Relaxed structures from a DFT study of the etch step (*Ge)2GeF2 + F(g) → (*Ge)GeF3 + *Ge• (F• breaking the Ge-Ge back bond; once the site has reacted with 1 F2) on Ge(100)-(2×1), with one F on each dimer atom

They can include metastable forms and reference structures, such as a clean host or a free molecule. Learned potentials proposed many of the starting structures, and made any amorphous part.

A slab (F11Ge56H16), relaxed in r2SCAN+rVV10 with the first 32 atoms held:
83
Lattice="11.3135 0 0 0 11.3135 0 0 0 25" pbc="T T F"
H 3.677 0.849 6.007
H 9.331 0.846 6
H 4.808 1.98 6.007
H 10.467 1.982 6
H 0.846 3.674 6
H 6.505 3.677 6.007
H 1.982 4.811 6
H 7.637 4.808 6.007
H 3.674 6.503 6
H 9.334 6.505 6.007
H 4.811 7.639 6
H 10.465 7.637 6.007
H 0.849 9.334 6.007
H 6.503 9.331 6
H 1.98 10.465 6.007
H 7.639 10.467 6
Ge 2.828 0 6.937
Ge 8.485 0 6.937
Ge 0 2.828 6.937
Ge 5.657 2.828 6.937
Ge 2.828 5.657 6.937
Ge 8.485 5.657 6.937
Ge 0 8.485 6.937
Ge 5.657 8.485 6.937
Ge 1.414 1.414 8.352
Ge 7.071 1.414 8.352
Ge 4.243 4.243 8.352
Ge 9.899 4.243 8.352
Ge 1.414 7.071 8.352
Ge 7.071 7.071 8.352
Ge 4.243 9.899 8.352
Ge 9.899 9.899 8.352
Ge 11.293 0.022 9.77
Ge 2.827 2.839 9.764
Ge 8.504 2.809 9.774
Ge 0.004 5.647 9.751
Ge 5.64 5.669 9.767
Ge 2.843 8.47 9.761
Ge 8.478 8.489 9.764
Ge 5.674 11.31 9.752
Ge 4.264 1.419 11.128
Ge 7.059 4.236 11.124
Ge 9.888 7.049 11.133
Ge 1.414 9.904 11.106
Ge 1.391 4.231 11.192
Ge 4.243 7.068 11.232
Ge 7.09 9.921 11.193
Ge 9.904 1.415 11.258
Ge 2.819 0.033 12.5
Ge 8.454 5.633 12.537
Ge 11.311 8.487 12.49
Ge 5.656 2.847 12.557
Ge 5.665 8.529 12.633
Ge 0.048 2.835 12.709
Ge 2.772 5.65 12.654
Ge 8.472 11.307 12.697
Ge 4.151 4.144 14.006
Ge 9.884 4.306 14.031
Ge 1.354 7.125 14.021
Ge 7.136 7.123 13.969
Ge 4.164 9.924 13.978
Ge 9.987 9.879 14.011
Ge 1.572 1.441 14.063
Ge 6.982 1.417 14.055
F 9.917 1.382 15.226
Ge 5.765 5.537 15.236
Ge 5.176 0.364 15.32
Ge 8.657 2.651 15.334
Ge 10.794 6.193 15.285
Ge 9.032 8.001 15.282
Ge 2.304 9.004 15.257
Ge 0.578 10.843 15.274
Ge 3.691 2.358 15.728
F 7.093 4.515 15.801
F 5.117 6.261 16.649
F 4.892 3.145 16.76
F 5.787 11.074 16.823
F 2.389 2.373 16.868
F 11.243 5.754 16.895
F 8.549 8.417 16.888
F 2.798 8.559 16.855
F 0.174 11.074 16.934
F 8.576 2.744 17.036

A slab (F11Ge56H16, net moment 1 μB), relaxed in r2SCAN+rVV10 with the first 32 atoms held:
83
Lattice="11.3135 0 0 0 11.3135 0 0 0 25" pbc="T T F"
H 3.677 0.848 6.007
H 9.331 0.846 6
H 4.808 1.98 6.007
H 10.467 1.982 6
H 0.846 3.674 6
H 6.505 3.677 6.007
H 1.982 4.811 6
H 7.637 4.808 6.007
H 3.674 6.503 6
H 9.334 6.505 6.007
H 4.811 7.639 6
H 10.465 7.637 6.007
H 0.848 9.334 6.007
H 6.503 9.331 6
H 1.98 10.465 6.007
H 7.639 10.467 6
Ge 2.828 0 6.937
Ge 8.485 0 6.937
Ge 0 2.828 6.937
Ge 5.657 2.828 6.937
Ge 2.828 5.657 6.937
Ge 8.485 5.657 6.937
Ge 0 8.485 6.937
Ge 5.657 8.485 6.937
Ge 1.414 1.414 8.352
Ge 7.071 1.414 8.352
Ge 4.243 4.243 8.352
Ge 9.899 4.243 8.352
Ge 1.414 7.071 8.352
Ge 7.071 7.071 8.352
Ge 4.243 9.899 8.352
Ge 9.899 9.899 8.352
Ge 11.293 0.024 9.766
Ge 2.826 2.839 9.759
Ge 8.512 2.809 9.758
Ge 11.311 5.645 9.755
Ge 5.636 5.681 9.763
Ge 2.844 8.477 9.753
Ge 8.475 8.483 9.76
Ge 5.676 11.296 9.756
Ge 4.265 1.418 11.12
Ge 7.068 4.234 11.093
Ge 9.881 7.051 11.143
Ge 1.42 9.906 11.1
Ge 1.397 4.232 11.194
Ge 4.225 7.076 11.233
Ge 7.08 9.889 11.21
Ge 9.899 1.424 11.255
Ge 2.831 0.016 12.487
Ge 5.683 2.855 12.511
Ge 8.453 5.606 12.535
Ge 0.011 8.482 12.477
Ge 2.78 5.662 12.643
Ge 0.021 2.851 12.692
Ge 5.63 8.522 12.668
Ge 8.472 11.297 12.668
Ge 4.266 4.23 13.933
Ge 1.495 1.391 14.026
Ge 6.998 1.424 14.012
Ge 1.372 7.135 14.018
Ge 7.17 7.122 13.978
Ge 10.006 9.894 13.977
Ge 4.186 9.975 14.027
Ge 9.891 4.333 14.052
Ge 3.377 2.373 15.25
Ge 5.115 0.544 15.281
F 9.919 1.416 15.333
Ge 8.645 2.656 15.311
Ge 10.807 6.23 15.297
Ge 9.062 8.06 15.251
Ge 2.314 9.016 15.252
Ge 0.554 10.816 15.261
F 6.441 4.106 15.73
Ge 6.211 5.854 15.824
F 4.591 6.097 16.352
F 8.57 8.615 16.813
F 5.572 0.095 16.889
F 2.918 2.807 16.861
F 11.245 5.779 16.907
F 2.755 8.589 16.871
F 0.2 11.097 16.928
F 8.468 2.891 16.996
F 7.178 6.16 17.203

A slab (F11Ge56H16), relaxed in r2SCAN+rVV10 with the first 32 atoms held:
83
Lattice="11.3135 0 0 0 11.3135 0 0 0 25" pbc="T T F"
H 3.677 0.849 6.007
H 9.331 0.846 6
H 4.808 1.98 6.007
H 10.467 1.982 6
H 0.846 3.674 6
H 6.505 3.677 6.007
H 1.982 4.811 6
H 7.637 4.808 6.007
H 3.674 6.503 6
H 9.334 6.505 6.007
H 4.811 7.639 6
H 10.465 7.637 6.007
H 0.849 9.334 6.007
H 6.503 9.331 6
H 1.98 10.465 6.007
H 7.639 10.467 6
Ge 2.828 0 6.937
Ge 8.485 0 6.937
Ge 0 2.828 6.937
Ge 5.657 2.828 6.937
Ge 2.828 5.657 6.937
Ge 8.485 5.657 6.937
Ge 0 8.485 6.937
Ge 5.657 8.485 6.937
Ge 1.414 1.414 8.352
Ge 7.071 1.414 8.352
Ge 4.243 4.243 8.352
Ge 9.899 4.243 8.352
Ge 1.414 7.071 8.352
Ge 7.071 7.071 8.352
Ge 4.243 9.899 8.352
Ge 9.899 9.899 8.352
Ge 11.301 0.014 9.772
Ge 2.827 2.838 9.762
Ge 8.515 2.799 9.755
Ge 0.004 5.646 9.764
Ge 5.629 5.685 9.765
Ge 2.838 8.476 9.762
Ge 8.474 8.487 9.761
Ge 5.667 11.31 9.761
Ge 4.25 1.424 11.14
Ge 7.071 4.231 11.071
Ge 9.882 7.061 11.141
Ge 1.414 9.9 11.124
Ge 9.905 1.411 11.249
Ge 1.423 4.242 11.199
Ge 4.226 7.083 11.243
Ge 7.075 9.898 11.196
Ge 5.684 2.879 12.52
Ge 8.431 5.613 12.516
Ge 11.31 8.476 12.515
Ge 2.84 11.312 12.521
Ge 0.037 2.845 12.674
Ge 2.817 5.638 12.69
Ge 5.665 8.511 12.677
Ge 8.471 11.283 12.674
Ge 1.48 1.384 14.028
Ge 6.982 1.414 13.988
Ge 4.343 4.26 14.03
Ge 9.901 4.329 13.991
Ge 7.077 7.008 14.002
Ge 1.378 7.12 14.044
Ge 9.943 9.849 14.025
Ge 4.198 9.937 14.06
Ge 8.597 2.715 15.249
Ge 5.126 0.517 15.303
Ge 3.386 2.355 15.285
Ge 10.803 6.193 15.291
Ge 8.98 7.946 15.281
Ge 2.304 9.007 15.289
Ge 0.534 10.793 15.283
F 9.804 1.505 15.652
Ge 5.288 6.162 15.664
F 3.543 6.165 15.942
F 5.418 7.857 16.138
F 8.039 3.28 16.77
F 5.638 0.124 16.905
F 2.906 2.761 16.893
F 11.202 5.689 16.895
F 8.565 8.402 16.892
F 0.21 11.105 16.948
F 5.953 5.289 16.977
F 2.627 8.695 16.954
